clean ruthenium (0001) surface, Hf(NO3)4 adsorbed on a full inhibitor layer of aniline (bound by aniline → C6H6N* + ½ H2; 1.9 per nm²), cell footprint 1.57 nm², gas pressure set to 10 Pa | transition-state theory on optB88-vdW//r2SCAN+rVV10 (remark: not checked against measurements; with estimated vibrations) | log10 of the equilibrium fractional coverage by the intact molecule, ignoring reactions (250 °C) 0.0
clean tungsten (110) surface, isopropoxodimethylaluminium adsorbed on a full inhibitor layer of butanethiol (bound by BuSH → C4H9* + S* + ½ H2; 2.7 per nm²), less one molecule per cell,, cell footprint 1.48 nm², gas pressure set to 10 Pa | transition-state theory on optB88-vdW//r2SCAN+rVV10 (remark: not checked against measurements; with estimated vibrations) | log10 of the equilibrium fractional coverage by the intact molecule, ignoring reactions (250 °C) 0.0
hydroxylated monoclinic ZrO2(-111), with 4.5 bridging OH per nm², tricarbonyl(trimethylenemethane)ruthenium adsorbed on a full inhibitor layer of trimethoxy(propyl)silane (bound by Si(nPr)(OMe)3 + H* → SiC5H13O2* + CH4O; 2.3 per nm²), 1.33 nm² cell, gas at 10 Pa | transition-state theory on rev-vdW-DF2//r2SCAN+rVV10 (remark: not checked against measurements; with estimated vibrations) | log10 of the equilibrium fractional coverage by the intact molecule, ignoring reactions (250 °C) -10.7
amorphous Al2O3 with 7.2 OH per nm², HfCl4 adsorbed on a full inhibitor layer of butylphosphonic acid (bound by BuPO3H2 + OH* → PC4H10O3* + H2O; 5.4 per nm²), less one molecule per cell,, 1.11 nm² cell, gas at 10 Pa | transition-state theory on rev-vdW-DF2//r2SCAN+rVV10 (remark: not checked against measurements; it binds more strongly between the inhibitors; one patch of a glass that a learned potential made; rates may be too high at low temperature; the reference layer relaxed to a lower form; the slab has a lower form; with estimated vibrations) | log10 of the equilibrium fractional coverage by the intact molecule, ignoring reactions (250 °C) -6.9
amorphous Si₃N₄ film surface with NH₂ and NH site densities of 4.3 and 4.3 nm⁻², respectively, HfCl4 adsorbed on a full inhibitor layer of butylamine (bound by BuNH2 → C4H11N*; 1.7 per nm²), less one molecule per cell,, cell footprint 1.16 nm², gas pressure set to 10 Pa | transition-state theory on optB88-vdW//r2SCAN+rVV10 (remark: not checked against measurements; one patch of a glass that a learned potential made; the slab has a lower form; with estimated vibrations) | log10 of the equilibrium fractional coverage by the intact molecule, ignoring reactions (250 °C) 0.0
H-passivated Si(110) with a single H bonded to every outermost Si atom, GeH4 adsorbed, cell footprint 1.25 nm², gas pressure set to 10 Pa | transition-state theory on HSE06-D3(BJ)//r2SCAN+rVV10 (remark: not checked against measurements) | log10 of the equilibrium fractional coverage by the intact molecule, ignoring reactions (250 °C) -8.2
methylated amorphous SiO2 (a model of SiOCH), with 2.8 Si-CH3 and 1.4 OH per nm², H2 adsorbed on a full inhibitor layer of butylphosphonic acid (bound by BuPO3H2 + OH* → PC4H10O3* + H2O; 0.7 per nm²), 1.45 nm² cell, gas at 10 Pa | transition-state theory on optB88-vdW//r2SCAN+rVV10 (remark: r2SCAN+rVV10 missed its lab check on layers' densities and losses; one patch of a glass that a learned potential made; the slab may have a lower form) | log10 of the equilibrium fractional coverage by the intact molecule, ignoring reactions (250 °C) -7.6
Cu2O(100) with 5.6 bridging OH per nm² (a model of copper's native oxide), H2O adsorbed on a full inhibitor layer of acetic acid (bound by AcOH + OH* → C2H3O2* + H2O; 5.6 per nm²), 1.43 nm² cell, gas at 10 Pa | transition-state theory on r2SCAN+rVV10 (remark: this method missed its lab check on layers' densities and losses; the reference surface relaxed to a lower form) | log10 of the equilibrium fractional coverage by the intact molecule, ignoring reactions (250 °C) -8.2
amorphous HfO₂ surface bearing 6.7 OH groups per nm², (cyclopentadienyl)tris(dimethylamido)hafnium adsorbed on a full inhibitor layer of hexanethiol (bound by HexSH + OH* → C6H13S* + H2O; 4.2 per nm²), less one molecule per cell,, cell footprint 1.19 nm², gas pressure set to 10 Pa | transition-state theory on rev-vdW-DF2//r2SCAN+rVV10 (remark: not checked against measurements; one patch of a glass that a learned potential made; the reference layer relaxed to a lower form; with estimated vibrations) | log10 of the equilibrium fractional coverage by the intact molecule, ignoring reactions (250 °C) -8.0
bare Ta(110), butanethiol adsorbed, 1.23 nm² cell, gas at 10 Pa | transition-state theory on rev-vdW-DF2//r2SCAN+rVV10 (remark: this method missed its lab check on desorption) | log10 of the equilibrium fractional coverage by the intact molecule, ignoring reactions (250 °C) 0.0
clean molybdenum (110) surface, bis(tert-butylimido)bis(dimethylamido)molybdenum adsorbed on a full inhibitor layer of acetylacetone (enol) (bound by Hacac → C5H7O2* + ½ H2; 3.3 per nm²), less one molecule per cell,, cell footprint 1.54 nm², gas pressure set to 10 Pa | transition-state theory on optB88-vdW//r2SCAN+rVV10 (remark: not checked against measurements; with estimated vibrations) | log10 of the equilibrium fractional coverage by the intact molecule, ignoring reactions (250 °C) -5.8
amorphous Ta₂O₅ surface bearing 4.7 OH groups per nm², dimethylbis(methylcyclopentadienyl)hafnium adsorbed, cell footprint 1.27 nm², gas pressure set to 10 Pa | transition-state theory on HSE06-D3(BJ)//r2SCAN+rVV10 (remark: not checked against measurements; one patch of a glass that a learned potential made; the slab has a lower form) | log10 of the equilibrium fractional coverage by the intact molecule, ignoring reactions (250 °C) -0.1
bare TiN(100), imidazole adsorbed, 1.16 nm² cell, gas at 10 Pa | transition-state theory on r2SCAN+rVV10 (remark: not checked against measurements; its electronic state is in doubt) | log10 of the equilibrium fractional coverage by the intact molecule, ignoring reactions (250 °C) -2.4
clean copper (111) surface, tricarbonyl(2,3-dimethylbutadiene)ruthenium adsorbed on a full inhibitor layer of acetylacetone (enol) (bound by Hacac → C5H7O2* + ½ H2; 2.7 per nm²), less one molecule per cell,, cell footprint 1.48 nm², gas pressure set to 10 Pa | transition-state theory on optB88-vdW//r2SCAN+rVV10 (remark: not checked against measurements; the inhibitors move aside, over an unknown barrier; with estimated vibrations) | log10 of the equilibrium fractional coverage by the intact molecule, ignoring reactions (250 °C) -4.3
amorphous InGaZnO₄ surface bearing 6.9 OH groups per nm², (dimethylamino)trimethylsilane adsorbed, cell footprint 1.16 nm², gas pressure set to 10 Pa | transition-state theory on HSE06-D3(BJ)//r2SCAN+rVV10 (remark: not checked against measurements; one patch of a glass that a learned potential made; the slab has a lower form) | log10 of the equilibrium fractional coverage by the intact molecule, ignoring reactions (250 °C) -5.5
4H-SiC(0001), with one OH on each top Si atom, MoCl5 adsorbed, 0.98 nm² cell, gas at 10 Pa | transition-state theory on r2SCAN+rVV10 (remark: not checked against measurements; on the hexagonally stacked one of this polytype's two terraces) | log10 of the equilibrium fractional coverage by the intact molecule, ignoring reactions (250 °C) -9.0
wurtzite-type CoO(0001) surface with a bridging OH coverage of 5.7 nm⁻² (model of the native oxide of Co), bis(ethylcyclopentadienyl)ruthenium adsorbed on a full inhibitor layer of aniline (bound by aniline + OH* → C6H6N* + H2O; 3.6 per nm²), cell footprint 1.40 nm², gas pressure set to 10 Pa | transition-state theory on optB88-vdW//r2SCAN+rVV10 (remark: not checked against measurements; this method nearly closes the oxide's gap; with estimated vibrations) | log10 of the equilibrium fractional coverage by the intact molecule, ignoring reactions (250 °C) -5.9
clean (001) surface of C54-TiSi₂, tricarbonyl(trimethylenemethane)ruthenium adsorbed on a full inhibitor layer of butanethiol (bound by BuSH → C4H9S* + H*; 5.1 per nm²), cell footprint 1.57 nm², gas pressure set to 10 Pa | transition-state theory on rev-vdW-DF2//r2SCAN+rVV10 (remark: not checked against measurements; the slab has a lower form; with estimated vibrations) | log10 of the equilibrium fractional coverage by the intact molecule, ignoring reactions (250 °C) -11.3